DFT results

We ran HSE06@PBE on α-Hg3S2Cl2 and found that its calculated bandgap energy is 3.0 eV. In experiments on it, the band gap is 2.56 eV (indirect).

We ran HSE06 on Cd2SnS2Se [P3m1] and found that its calculated bandgap energy is 0.0 eV.